a-SiO2 of ordinary density, built by bond switching, containing one interstitial Rh atom, charge 0, mean over cells; DFT-r2SCAN (remark: the glass is a bond-switching model); Bader charge of Rh (at the transition state of migration): 0.07 e; net spin moment (at the transition state of migration): 1 μB; distance from Rh to its nearest atom (at the transition state of migration): 2.27 Å; strain energy of the glass (at the transition state of migration): 0.91 eV
cubic gold dialuminide (AuAl2) (#225), Rh substitutional on Au; DFT-r2SCAN; Bader charge of Rh: -4.42 e; magnetic moment of Rh: 0 μB; relaxation volume: -3.4 Å³; shortest Rh-Al distance: 2.51 Å